At the PBEsol + dilute-defect thermodynamics level, Al5W (P6322) (0.2 at.% excess W) (remark: the same calculation in r2SCAN missed its lab check on diffusion in compounds; a lower path may exist) shows a Q_eff ∥ c (300 °C, W antisite-vacancy pair, formation + migration) of 3.16 eV.